Computed values

Within r2SCAN+rVV10, a surface Ru atom (bonded to H, 6 Al and 4 Ru, and to C of the adsorbate; 0.1 Å above the adsorbate-free surface's top heavy atom; one of 2 alike) beside reacted Ru(EtCp)2 (split into C14H17Ru (on Al and Ru) and H (on Ru)) on bare RuAl(110) (coverage 1.00 per nm²) (remark: other products may be lower) is found to have a bond length Ru-H of 2.01 Å, a shortest bond length Ru-Al of 2.55 Å, a longest bond length Ru-Al of 2.65 Å, a shortest bond length Ru-Ru of 3.00 Å, a longest bond length Ru-Ru of 3.05 Å and a bond length Ru-C (to the adsorbate) of 2.29 Å. Within r2SCAN+rVV10, a surface Ru atom (bonded to H and 9 Ru; level with the adsorbate-free surface's top heavy atom; one of 4 alike) beside reacted H2 (split into 2 × H (on Ru)) on bare Ru(0001) surface (coverage = 0.99/nm2) (remark: other products may be lower) is found to have a bond length Ru-H of 1.88 Å, a shortest bond length Ru-Ru of 2.59 Å and a longest bond length Ru-Ru of 2.73 Å.